First-principles data

[r2SCAN+SOC] InPt6W in P4/mmm, neutral antisite Pt on the W sublattice (PtW), 32-atom simulation cell: density of electronic states g(E) within roughly 0.4 eV on either side of the Fermi level = 0.561 states/eV per atom
[r2SCAN] Al4Co2Ru3Ta in Amm2, (010) surface, 6.3-Å-thick slab: density of electronic states g(E) within roughly 0.2 eV on either side of the Fermi level = 0.543 states/eV per atom, spin polarization near the Fermi level = 3.26 %, largest single-site spin moment (m_max) = 1.380 μ_B
[PBEsol+U] CmO in Fm-3m (remark: not the ground state): magnetic moment = 3.5 Bohr magnetons per atom
[optB88-vdW] Nb2MoReSe8 in Pmm2, neutral Re-on-Nb antisite (site 2 of 2), 24-atom cell: density of electronic states g(E) within roughly 0.4 eV on either side of the Fermi level = 0.376 states/eV per atom
[r2SCAN] Ga2Au3Y in C2/m, (110) surface, 8.5-Å-thick slab: WF = 4.0 eV
[HSE06] Y4GeBiTe2 in P2/m: θ_D from elastic constants = 267.2 K
[PBEsol+DMFT] Ta3NbCo4P4 in Pm: calculated band gap = 0.0 eV
[r2SCAN+rVV10] HfZrS4 in C2/m, sheet, 2 layers: calculated direct gap E_g,dir = 1.466 eV
[LDA] Ta7YSe4 in Imm2, large pair separation (remark: doubtful: it includes the strain energy of another functional's geometry): defect pairing energy (negative when pairing is favourable) = -2.537 eV
[PBEsol] NaO2Br in P2_1/c, (010) surface, 17.0-Å-thick slab: VBM depth below vacuum = 4.7 eV
[HSE06] ordered LiBa0.5Ca0.5P in P-3m1, (11-20) surface, 11.0-Å-thick slab: calculated band gap = 1.7 eV
[PBEsol] GaTlO2 in Ima2, (010) surface, 12.0-Å-thick slab: EA = 2.9 eV
[r2SCAN+rVV10] PdTa2S6 in C2/m, Fe atom occupying a Pd lattice site (FePd), 1/5 substitution: a = 11.94 Å, cell length b = 3.275 Å, c-axis lattice parameter = 9.981 Å, average nearest-neighbor distance at the 4-coordinate dopant site = 2.265 Å, change in average atomic volume = -0.252 %
[HSE06] AuYSi in P-62m, (10-10) surface, 6.0-Å-thick slab: density of electronic states g(E) within roughly 0.2 eV on either side of the Fermi level = 0.383 states/eV per atom
[rMS-RPBEl] TlRuOCl4, two-dimensional crystal: WF = 6.6 eV
[PBEsol] Cd2ZnPbSSe3 in Pm (remark: doubtful: the cell and its end members may not have kept one structure): formation energy referenced to the Pmm2 phases of PbCd3SSe3 and PbZn3SSe3 = -2.975 meV/atom